First-principles data

PtTa4C4Sn [No. 156] | r2SCAN meta-GGA | density of states within about 0.2 eV of the Fermi energy 0.555 states/eV per atom
LaAl2N3 [P-3m1] | DFT (PBEsol) | density of states within about 0.2 eV of the Fermi energy 0.253 states/eV per atom | Voigt–Reuss–Hill shear modulus 72.27 GPa | E_VRH 190.0 GPa | single-crystal elastic constant C11 239.9 GPa | single-crystal elastic constant C12 110.8 GPa | single-crystal elastic constant C13 108.8 GPa
K2TaBiO6 [No. 123], at 10 GPa | DFT (PBE) (remark: doubtful) | density of states within about 0.2 eV of the Fermi energy 0.077 states/eV per atom
SnCu [No. 129] | DFT (PBEsol) | density of states within about 0.2 eV of the Fermi energy 0.412 states/eV per atom | mean Fermi velocity ⟨vF⟩ 9.271 10⁵ m/s
Li3In [No. 225] | DFT (PBE) | density of states within about 0.2 eV of the Fermi energy 0.400 states/eV per atom | mean Fermi velocity ⟨vF⟩ 8.468 10⁵ m/s
ε-ZrH2 [I4/mmm], at 12 GPa | DFT (PBEsol) | density of states within about 0.2 eV of the Fermi energy 0.155 states/eV per atom | direction-averaged Drude plasma frequency 4.057 eV | free-carrier plasma energy in the ab plane 3.985 eV | ωp ∥ c 4.199 eV | mean ρ0 × λ over crystal directions 18.77 10⁻¹⁶ Ω m² | ρ0λ within the basal plane 19.45 10⁻¹⁶ Ω m²
CaPd2Ge2 [No. 139] | r2SCAN meta-GGA | density of states within about 0.2 eV of the Fermi energy 0.483 states/eV per atom
rutile VO2 [No. 136] | PBEsol+U (remark: doubtful: the run may have ended in a false, metastable or unconverged electronic or spin state) | density of states within about 0.2 eV of the Fermi energy 0.534 states/eV per atom | spin polarization near the Fermi level 100 % | maximum local spin moment 1.179 Bohr magnetons
Ba2CaOsO6 [Fm-3m], at 6 GPa | DFT-LDA | density of states within about 0.2 eV of the Fermi energy 0.648 states/eV per atom | spin polarization near the Fermi level 21.06 % | maximum local spin moment 0.421 Bohr magnetons
ScVZn2 [No. 123], +1.2% shear strain between [100] and [001] | DFT-LDA | density of states within about 0.2 eV of the Fermi energy 1.011 states/eV per atom | mean Fermi velocity ⟨vF⟩ 1.919 10⁵ m/s | spin polarization near the Fermi level -1.62 % | maximum local spin moment 1.137 Bohr magnetons
Ni7Au [No. 225] | AM05 | density of states within about 0.2 eV of the Fermi energy 1.727 states/eV per atom | spin polarization near the Fermi level -80.74 % | maximum local spin moment 0.669 Bohr magnetons
NbGe [No. 216] | r2SCAN meta-GGA | density of states within about 0.2 eV of the Fermi energy 0.974 states/eV per atom | mean Fermi velocity ⟨vF⟩ 3.287 10⁵ m/s
Cr3Si [No. 225], +3% biaxial strain in the (110) plane | MS2 (remark: doubtful) | density of states within about 0.2 eV of the Fermi energy 0.431 states/eV per atom | mean Fermi velocity ⟨vF⟩ 3.046 10⁵ m/s | spin polarization near the Fermi level -97.12 % | maximum local spin moment 1.730 Bohr magnetons | elastic strain energy 25.21 meV per atom | half-trace of the in-plane stress tensor (compression negative) 10.99 GPa
ZrNb3Al2C2 [No. 156], at 3 GPa | DFT-LDA | density of states within about 0.2 eV of the Fermi energy 0.392 states/eV per atom
Cu6GaBi [No. 187] | AM05 | density of states within about 0.2 eV of the Fermi energy 0.304 states/eV per atom
Pd3Ru2PtSi3 [Amm2], +1% biaxial strain in the (001) plane | DFT (PBE) | density of states within about 0.2 eV of the Fermi energy 0.570 states/eV per atom | elastic strain energy 1.539 meV per atom | half-trace of the in-plane stress tensor (compression negative) 1.739 GPa